crystal & space group & case & functional & remark & result \\
\hline
SnSi3Ge4 & I-42m, No. 121 & applied [001]–[110] shear of +2.4% & SevenNet-0 (machine-learned potential) & without LO-TO splitting & highest zone-center phonon frequency 336 cm⁻¹ \\
NaCrSi3O8 & Pc, No. 7 & - & PBE+U & - & formation energy -2.89 eV per atom \\